Simulation summary

Q: What does r2SCAN+rVV10 with HSE06 band edges give for a Pd substitutional on Ge in cristobalite-like GeSe₂ [I4̄2d] (each chemical potential set to the energy per atom of the pure element) (remark: not checked against measurements)?
A: The E_form (EF at midgap) is 1.71 eV and the thermodynamically stable charge state at EF = E_VBM + Eg/2 is -1 e.

Q: What does LAK on r2SCAN geometries give for a Zn atom (bonded to 4 O; 3.53 Å from the defect) (the higher in coupling of 2 such) at an O vacancy holding one H (charge -1; as H on metal; the missing O was bonded to 2 Ga and 1 Zn; nearest metals Ga at 1.7 Å, Ga at 2.0 Å, Zn at 2.2 Å, Ga at 3.6 Å and Ga at 3.6 Å) in amorphous Ga-Zn oxide (Ga:Zn = 1:1) (remark: such values missed their lab check; a learned potential made the glass; metals trap two of the electrons; the sign means little, as η is near 1)?
A: The nuclear quadrupole coupling constant C_Q of ⁶⁷Zn is 17.9 MHz.

Task: estimate the PBE0-D3(BJ)/SMD//B3LYP-D4 result for hydrolysis of Si(CH₃)₃–NHSiH₃ (a cluster mimicking SiCN) at the Si–N bond promoted by NH₃(aq) (associative attack at 1 molar etchant, with 3 more water molecules included explicitly) (remark: this method missed its lab check).
Answer: reactant-complex free energy at 25 °C, referenced to the free reactants 25.2 kJ mol⁻¹, ΔG_TS1 relative to the sum of the isolated reactants (Si–O bond making, T = 25 °C) 114.7 kJ mol⁻¹, ΔGIM relative to the sum of the isolated reactants (adduct intermediate, T = 25 °C) 108.7 kJ mol⁻¹ and ΔG of the product complex vs. separated reactants (25 °C) -9.8 kJ mol⁻¹

Task: estimate the r2SCAN result for V on Si's site at the Si core of the 90° Shockley partial in SiC [F-43m] (Burgers vector 1/6⟨112⟩, line along ⟨110⟩, glide plane (111), core structure: glide set, with the double-period reconstruction, one defect per 12.3 Å of line).
Answer: nearest-neighbour distance of V in the bulk, charge state +1 1.92 Å and Löwdin charge of V in the bulk, charge state +1 1.18 e

Q: What does r2SCAN on r2SCAN+rVV10 geometries give for an O atom (in O4Ru; bonded to Ru) of reacted RuO4 (split into O3Ru (on Ga and N) and O (on Ga)) on clean GaN(101̄0) surface (coverage = 1.01/nm2) (remark: other products may be lower)?
A: The ground-state q_Bader(O) is -0.54 e.

Task: estimate the PBE0-D3(BJ)/SMD//B3LYP-D4 result for aqueous-phase scission of the silicon–oxygen bond in Si(OH)F₂-OSiH₃ (a molecular model for SiO₂) by HF (1 additional explicit water molecule(s), etchant 1 mol/L, associative pathway) (remark: this method missed its lab check; the change with temperature is unreliable).
Answer: log10(k_Eyring/s⁻¹) per bond at 80 °C with 1 mol/L etchant 3.7

Q: What does LAK on r2SCAN geometries give for a Ga atom (bonded to 5 O; 3.63 Å from the defect) at an O vacancy with one H 2.1 Å away (charge -1; as H on metal; the missing O was bonded to 1 In, 1 Ga and 1 Zn; the metals nearest to the vacant site are Zn at 1.5 Å, Ga at 1.6 Å, In at 2.4 Å, Ga at 3.1 Å and Zn at 3.3 Å) in amorphous In-Ga-Zn-O (In:Ga:Zn = 1:3:2) (remark: such values missed their lab check; a learned potential made the glass; the structure isn't a minimum in HSE06; metals trap two of the electrons, and in HSE06 such forms are almost never as stable as charge +1)?
A: The C_Q (e²qQ/h) of ⁷¹Ga is -23.4 MHz.

Q: What does r2SCAN ΔSCF on r2SCAN+rVV10 geometries give for a Si atom (in CH5O3Si; bonded to H, O and C, and to O of the surface) of the adsorbed product of the step O-SiH2Me* + O3 → O-SiHMe(OOOH)* (earlier: SiH3Me binds at O-H and loses H as H2) on α-cristobalite SiO2(101) with 4.9 single silanols per nm² (coverage 0.61 per nm²) (remark: its lab check passed, but had no case like this; the product may have lower forms)?
A: The Si 2p3/2 binding energy (referenced to the vacuum level of the adsorbate-free surface, calibrated to one measured line) is 107.45 eV, the Si 2p3/2 CLS relative to the substrate component is -1.19 eV, the Si 2p3/2 initial-state shift vs. the substrate line is -1.12 eV and the Si 2p3/2 final-state shift vs. the substrate line is -0.07 eV.

Q: What does rev-vdW-DF2//r2SCAN+rVV10 give for the ligand transfer F* + HCOOH → HCOO* + HF, which hands HCOO to a top Al atom (originally bonded to 2 O and 2 F) on amorphous Al2O3 with 7.2 F per nm² (1.11 nm² cell) (remark: not checked against measurements; one patch of a glass that a learned potential made; the ligand ends on another atom; the surface is metastable, as it has a lower form)?
A: The energy of reaction between the separated reactants and the separated products is 0.11 eV.

Task: estimate the r2SCAN result for polar orthorhombic (Pca21) ZrO2 with Ga on 12.5% of the cation sites and compensating vacancies on 3.12% of the O sites (clamped to the polar phase's (001) plane at -2% biaxial strain, in its own lowest orientation, one quasi-random Zr28Ga4O62 cell) (remark: not checked against measurements).
Answer: short lattice constant of the pseudocubic cell 4.953 Å, length of the middle pseudocubic axis 5.177 Å and maximum pseudocubic lattice parameter 5.305 Å

Q: What does HSE06 give for near-interface oxygen vacancy in a-Y₂O₃/a-SiO₂ (1.7 Å from interface 1 in a-Y₂O₃, coordinated by 4 Y) (remark: one site in one model)?
A: The total spin magnetic moment (q = 0) is 0.00 μB and the smallest Y-Y interatomic distance across the vacant site (charge state 0) is 3.31 Å.

Task: estimate the r2SCAN+rVV10 result for the band of the antisymmetric Ge-H stretch of GeH3 bonded to Ge (4 modes per cell) at the reacting site after the step Ge2H6(g) → GeH3* + GeH3* (at the two atoms of one dimer (bare Ge and bare Ge)) on otherwise H-covered Ge(001)-2×1 (2.6 nm² cell) (remark: the product may have lower forms).
Answer: d_avg of the bonds involved in the stretching mode 1.530 Å and bond-projected interatomic force constant in Cartesian coordinates 15.7 eV/Å²

Q: What does r2SCAN+rVV10 give for HfO₂ (polar orthorhombic, No. 29) doped with Al and Nb on 6.25% and 6.25% of the cation sites respectively (ε = 0% (biaxial), (001) film, Hf₂₈Al₂Nb₂O₆₄ SQS supercell, uniform P reversal along the tetragonal-mediated path) (remark: the tetragonal structure is distorted)?
A: The mean distance moved by the anions relative to the cations is 0.514 Å and the effective charge of an anion over its travel is -1.96 e.

Task: estimate the RPBE//rev-vdW-DF2 result for the PtO(cod)* to Pt(cod)* + O* conversion on the (111) surface of platinum (cod: 1,5-cyclooctadiene) (remark: this method puts whole depositions too far uphill).
Answer: reaction energy E_rxn, non-interacting separate adsorbates -0.45 eV

Task: estimate the PBEsol on HSE06 geometries result for a Cu substitutional on Ga in zinc-blende GaP (charge -1, spin 1/2, about C1 symmetry, nucleus: P with 4 Ga at 2.36 to 2.39 Å, 5.93 Å from the atom with the most spin) (remark: the isotropic part lacks core polarization; in a test radical the isotropic part was over 25% off the all-electron value).
Answer: ³¹P isotropic hyperfine interaction a_iso 25.2 MHz and anisotropic part of the ³¹P hyperfine tensor, (A∥ − a_iso)/2 13.5 MHz

Task: estimate the LAK on r2SCAN geometries result for an O atom (bonded to 3 In; 3.21 Å from the defect) at interstitial H (charge -1; as H on metal; nearest metals Zn at 1.8 Å, In at 1.9 Å, In at 2.9 Å, In at 3.3 Å and In at 3.4 Å) in amorphous In-Ga-Zn-O (In:Ga:Zn = 10:1:1) (remark: such values missed their lab check; a learned potential made the glass; the structure isn't a minimum in HSE06; usually not the lowest form at this charge).
Answer: ¹⁷O QCC (C_Q) 5.19 MHz